Calculated properties

| Compound | Space group | Method | Enthalpy of formation [eV atom⁻¹] |
|---|---|---|---|
| Ba₂MgO₃ | P3̄m1 | DFT-r2SCAN | -2.57 |